Simulation summary

DD-r2SCAN run on wurtzite GaN [P63mc], In on Ga's site next to Zn on Ga's site, net spin 1 μB at charge 0 and 0 μB at charge -1 (remark: such values missed their lab check) finished: energy of the effective phonon mode at charge 0, 1D configuration coordinate for the 0/-1 transition = 27 meV, lattice relaxation energy in charge state -1, starting from the relaxed structure of charge state 0 = 0.61 eV, Huang–Rhys factor in charge state -1, starting from the geometry of charge state 0 = 13, energy of the effective phonon mode at charge -1, 1D configuration coordinate for the 0/-1 transition = 39 meV, emission FWHM at 0 K for electron capture in charge state 0 = 0.44 eV
DFT (r2SCAN) run on Si2N2O [Cmc21], Sc on Si's site, net spin 1 μB at charge 0 and 0 μB at charge -1 (remark: such values missed their lab check) finished: energy of the effective phonon mode at charge 0, 1D configuration coordinate for the 0/-1 transition = 26 meV, lattice relaxation energy in charge state -1, starting from the relaxed structure of charge state 0 = 0.59 eV, Huang–Rhys factor in charge state -1, starting from the geometry of charge state 0 = 9.8, energy of the effective phonon mode at charge -1, 1D configuration coordinate for the 0/-1 transition = 45 meV, emission FWHM at 0 K for electron capture in charge state 0 = 0.56 eV
DD-r2SCAN run on diamond cubic silicon [No. 227], pair made of aluminum on a lattice site and boron on a lattice site, total spin moment of 1 μB in the -1 charge state and 0 μB in the -2 charge state (remark: the pair isn't bound at some charges; such values missed their lab check) finished: energy of the effective phonon mode at charge -1, 1D configuration coordinate for the -1/-2 transition = 32 meV, lattice relaxation energy in charge state -2, starting from the relaxed structure of charge state -1 = 0.15 eV, Huang–Rhys factor in charge state -2, starting from the geometry of charge state -1 = 3.7, energy of the effective phonon mode at charge -2, 1D configuration coordinate for the -1/-2 transition = 41 meV, emission FWHM at 0 K for electron capture in charge state -1 = 0.19 eV
DFT (r2SCAN) run on quartz (silica) [No. 154], technetium substituting for silicon, total spin moment of 1 μB in the +2 charge state and 2 μB in the +1 charge state (remark: such values missed their lab check) finished: energy of the effective phonon mode at charge +2, 1D configuration coordinate for the +2/+1 transition = 34 meV, lattice relaxation energy in charge state +1, starting from the relaxed structure of charge state +2 = 1.12 eV, Huang–Rhys factor in charge state +1, starting from the geometry of charge state +2 = 23, energy of the effective phonon mode at charge +1, 1D configuration coordinate for the +2/+1 transition = 39 meV, emission FWHM at 0 K for electron capture in charge state +2 = 0.62 eV
HISS run on CaF2 [Fm-3m], Na on Ca's site, net spin 2 μB at charge +1 and 1 μB at charge 0 (remark: such values missed their lab check) finished: energy of the effective phonon mode at charge +1, 1D configuration coordinate for the +1/0 transition = 45 meV, lattice relaxation energy in charge state 0, starting from the relaxed structure of charge state +1 = 3.54 eV, Huang–Rhys factor in charge state 0, starting from the geometry of charge state +1 = 97, energy of the effective phonon mode at charge 0, 1D configuration coordinate for the +1/0 transition = 34 meV
DFT (r2SCAN) run on monoclinic zirconia, scandium substituting for zirconium, total spin moment of 1 μB in the 0 charge state and 0 μB in the -1 charge state (remark: the same atoms are lower as another defect; depends on the cell's size; such values missed their lab check) finished: energy of the effective phonon mode at charge 0, 1D configuration coordinate for the 0/-1 transition = 30 meV, lattice relaxation energy in charge state -1, starting from the relaxed structure of charge state 0 = 0.32 eV, Huang–Rhys factor in charge state -1, starting from the geometry of charge state 0 = 4.4, energy of the effective phonon mode at charge -1, 1D configuration coordinate for the 0/-1 transition = 40 meV, emission FWHM at 0 K for electron capture in charge state 0 = 0.38 eV
hybrid DFT (HSE06) run on alpha-Al2O3 [R-3c], La on Al's site next to a vacancy of O, net spin 1 μB at charge +3 and 0 μB at charge +2 (remark: such values missed their lab check) finished: energy of the effective phonon mode at charge +3, 1D configuration coordinate for the +3/+2 transition = 56 meV, lattice relaxation energy in charge state +2, starting from the relaxed structure of charge state +3 = 1.55 eV, Huang–Rhys factor in charge state +2, starting from the geometry of charge state +3 = 22, energy of the effective phonon mode at charge +2, 1D configuration coordinate for the +3/+2 transition = 63 meV, emission FWHM at 0 K for electron capture in charge state +3 = 0.80 eV
hybrid DFT (HSE06) run on β-Si3N4 [P63/m], Mg on Si's site next to interstitial H, net spin 1 μB at charge 0 and 0 μB at charge -1, in a metastable form at charge 0 (remark: such values missed their lab check) finished: energy of the effective phonon mode at charge 0, 1D configuration coordinate for the 0/-1 transition = 54 meV, lattice relaxation energy in charge state -1, starting from the relaxed structure of charge state 0 = 0.81 eV, Huang–Rhys factor in charge state -1, starting from the geometry of charge state 0 = 10, energy of the effective phonon mode at charge -1, 1D configuration coordinate for the 0/-1 transition = 70 meV, emission FWHM at 0 K for electron capture in charge state 0 = 0.64 eV
DFT (r2SCAN) run on c-indium oxide, pair made of nitrogen substituting for oxygen and a vacancy on the oxygen sublattice, total magnetic moment 1 μB for q = +2 and 0 μB for q = +1, metastable configuration at q = +2 (remark: one charge is never the lowest (negative U); such values missed their lab check) finished: energy of the effective phonon mode at charge +2, 1D configuration coordinate for the +2/+1 transition = 24 meV, lattice relaxation energy in charge state +1, starting from the relaxed structure of charge state +2 = 0.81 eV, Huang–Rhys factor in charge state +1, starting from the geometry of charge state +2 = 22, energy of the effective phonon mode at charge +1, 1D configuration coordinate for the +2/+1 transition = 31 meV, emission FWHM at 0 K for electron capture in charge state +2 = 0.43 eV
DD-r2SCAN run on tetragonal SrTiO3 [I4/mcm], Cd on Ti's site, net spin 1 μB at charge -1 and 0 μB at charge -2 (remark: one charge is never the lowest (negative U); depends on the cell's size; may include a distortion of the host itself; such values missed their lab check) finished: energy of the effective phonon mode at charge -1, 1D configuration coordinate for the -1/-2 transition = 23 meV, lattice relaxation energy in charge state -2, starting from the relaxed structure of charge state -1 = 1.54 eV, Huang–Rhys factor in charge state -2, starting from the geometry of charge state -1 = 56, energy of the effective phonon mode at charge -2, 1D configuration coordinate for the -1/-2 transition = 24 meV, emission FWHM at 0 K for electron capture in charge state -1 = 0.56 eV
DD-r2SCAN run on zinc-blende gallium arsenide, pair made of silicon substituting for arsenic and a vacancy on the gallium sublattice, total spin moment of 0 μB in the 0 charge state and 1 μB in the -1 charge state (remark: it has rearranged away from the named sites; the same atoms are lower as another defect; one charge is never the lowest (negative U); one vibration describes it poorly; such values missed their lab check) finished: energy of the effective phonon mode at charge 0, 1D configuration coordinate for the 0/-1 transition = 21 meV, Huang–Rhys factor in charge state -1, starting from the geometry of charge state 0 = 36, energy of the effective phonon mode at charge -1, 1D configuration coordinate for the 0/-1 transition = 20 meV, emission FWHM at 0 K for electron capture in charge state 0 = 0.10 eV
DFT (r2SCAN) run on beta-gallium oxide [No. 12], sulfur substituting for oxygen, at the O site with 3 Ga neighbors (average distance 1.91 Å), spin moment 1 μB in the +1 charge state and 0 μB in the 0 charge state (remark: one charge is never the lowest (negative U); such values missed their lab check) finished: energy of the effective phonon mode at charge +1, 1D configuration coordinate for the +1/0 transition = 26 meV, lattice relaxation energy in charge state 0, starting from the relaxed structure of charge state +1 = 0.85 eV, Huang–Rhys factor in charge state 0, starting from the geometry of charge state +1 = 22, energy of the effective phonon mode at charge 0, 1D configuration coordinate for the +1/0 transition = 30 meV, emission FWHM at 0 K for electron capture in charge state +1 = 0.48 eV
hybrid DFT (HSE06) run on anatase (titanium dioxide), chromium substituting for titanium, total spin moment of 2 μB in the +2 charge state and 1 μB in the +1 charge state (remark: the same atoms are lower as another defect; the spin is unsure; such values missed their lab check) finished: energy of the effective phonon mode at charge +2, 1D configuration coordinate for the +2/+1 transition = 39 meV, lattice relaxation energy in charge state +1, starting from the relaxed structure of charge state +2 = 1.36 eV, Huang–Rhys factor in charge state +1, starting from the geometry of charge state +2 = 27, energy of the effective phonon mode at charge +1, 1D configuration coordinate for the +2/+1 transition = 46 meV, emission FWHM at 0 K for electron capture in charge state +2 = 0.60 eV
hybrid DFT (HSE06) run on IGZO (InGaZnO₄) [No. 10], pair made of hafnium substituting for indium and a fluorine interstitial defect, ordered-cation cell, In site, coordination number 6 (O), d_avg = 2.19 Å, M = 0 μB (q = +2), M = 1 μB (q = +1) (remark: the same atoms are lower as another defect; such values missed their lab check) finished: energy of the effective phonon mode at charge +2, 1D configuration coordinate for the +2/+1 transition = 46 meV, energy of the effective phonon mode at charge +1, 1D configuration coordinate for the +2/+1 transition = 33 meV
hybrid DFT (HSE06) run on zinc-blende ZnS [F-43m], N on S's site, net spin 1 μB at charge 0 and 0 μB at charge -1 (remark: one vibration describes it poorly; such values missed their lab check) finished: energy of the effective phonon mode at charge 0, 1D configuration coordinate for the 0/-1 transition = 10 meV, Huang–Rhys factor in charge state -1, starting from the geometry of charge state 0 = 49, energy of the effective phonon mode at charge -1, 1D configuration coordinate for the 0/-1 transition = 38 meV, emission FWHM at 0 K for electron capture in charge state 0 = 0.34 eV
DFT (r2SCAN) run on monoclinic hafnium oxide, pair made of calcium substituting for hafnium and a hydrogen interstitial defect, total spin moment of 1 μB in the +2 charge state and 0 μB in the +1 charge state (remark: the same atoms are lower as another defect; one charge would lose its carrier to a band; such values missed their lab check) finished: energy of the effective phonon mode at charge +2, 1D configuration coordinate for the +2/+1 transition = 22 meV, lattice relaxation energy in charge state +1, starting from the relaxed structure of charge state +2 = 0.99 eV, Huang–Rhys factor in charge state +1, starting from the geometry of charge state +2 = 29, energy of the effective phonon mode at charge +1, 1D configuration coordinate for the +2/+1 transition = 27 meV, emission FWHM at 0 K for electron capture in charge state +2 = 0.51 eV
hybrid DFT (HSE06) run on HfZrO4 [Pc], Al on Zr's site, net spin 1 μB at charge 0 and 0 μB at charge -1 (remark: the same atoms are lower as another defect; such values missed their lab check) finished: energy of the effective phonon mode at charge 0, 1D configuration coordinate for the 0/-1 transition = 29 meV, lattice relaxation energy in charge state -1, starting from the relaxed structure of charge state 0 = 1.51 eV, Huang–Rhys factor in charge state -1, starting from the geometry of charge state 0 = 39, energy of the effective phonon mode at charge -1, 1D configuration coordinate for the 0/-1 transition = 34 meV, emission FWHM at 0 K for electron capture in charge state 0 = 0.58 eV